compound  space group  functional  result
BaRh₂Si₂Sr  P4mm  r²SCAN+rVV10  avg. Im ε_inter for λ from 800 to 2500 nm 20
O₄PbTe  C2/c  DFT (r2SCAN)  bulk modulus B 97 GPa
AlBa₂NpS₆  Fm3̄m  DFT (r2SCAN)  number of 3p electrons per sulfur atom in filled states 4.8; occupied S 3p band centre relative to EF -2.56 eV
Al₄Hf₃Zn₂  C2/m  DFT (r2SCAN)  real permittivity ε′ at 633 nm 5.4; ε″(633 nm) 19
Ti2FeRh9  P4/mmm  DFT (r2SCAN)  elastic constant C11 371 GPa; elastic constant C12 192 GPa; elastic constant C13 188 GPa; elastic constant C33 373 GPa; elastic constant C44 176 GPa; elastic constant C66 179 GPa
Pd₆ThY  P4/mmm  DFT (r2SCAN)  number of 4d electrons per yttrium atom in filled states 2.0; occupied Y 4d band centre relative to EF -2.98 eV; number of 6d electrons per thorium atom in filled states 2.7; occupied Th 6d band centre relative to EF -3.47 eV; number of 5f electrons per thorium atom in filled states 0.7; occupied Th 5f band centre relative to EF -2.93 eV
Ce₂K₂S₅  Cmce  r²SCAN+rVV10 shifted to the HSE06 gap  static refractive index n(0) 2.84; high-frequency dielectric constant ε∞ 8.09; refractive index n (λ = 589 nm) 3.00; Δn (long-wavelength limit) 0.658; optical birefringence at 589 nm 0.551; direct absorption onset at α = 1 μm⁻¹ 1.46 eV
Cl₄HgW  P1̄  r²SCAN+U+rVV10  conduction-band effective mass 3.50 mₑ
TaPdB  Cmcm  DFT (r2SCAN)  real permittivity ε′ at 633 nm 7.4; ε″(633 nm) 22
Li2B2S7  C2/c  DFT (r2SCAN)  m*h,b 1.4 mₑ; hole band mass in a direction inclined at 7° to [100] 2.4 mₑ; hole effective mass at 7° from the c* axis 5.7 mₑ
CrCu₂Pd₉  P4/mmm  DFT (r2SCAN)  electronic DOS at the Fermi energy 1.23 per eV per atom
F₈Na₂TlY  Pmmm  DFT (r2SCAN)  ΔE(VB1–VB2) 0.10 eV
H₂Mn₃O₁₆P₄Pb₂  P2₁/c  r²SCAN+U  B/G ratio 2.16; longitudinal wave velocity 4.51 km s⁻¹; transverse sound velocity 2.41 km s⁻¹; Debye velocity 2.70 km s⁻¹; θ_Debye 347 K; lower limit of lattice thermal conductivity 0.97 W/mK
Sr2Zn3In6  P-62m  DFT (r2SCAN)  hyperbolic window width 0.00 eV; avg. Im ε_inter for λ from 800 to 2500 nm 34
Cs₂NpO₅Rb  Immm  r²SCAN shifted to the HSE06 gap with spin–orbit coupling  theoretical absorption onset energy minus bandgap 0.22 eV; direct absorption onset at α = 10 μm⁻¹ 4.05 eV; direct absorption coefficient at 589 nm 0.00 per μm; theoretical maximum power conversion efficiency of a 0.5 μm thick solar cell from direct absorption 5.9 %
Al₄Tc  Cm  DFT (r2SCAN)  reflectivity (450 nm) 52 %; reflectivity (550 nm) 50 %; reflectivity (633 nm) 48 %; reflectivity (650 nm) 48 %